Computed values

- Ni₃PtZn₄ (I4/mmm): r²SCAN bulk modulus 176 GPa